Simulation summary

Within DFT (r2SCAN), tetragonal Ni2Cu2Be3Ge (space group P4/mmm, tetragonal) is found to have a volume of 10.3 Å³/atom.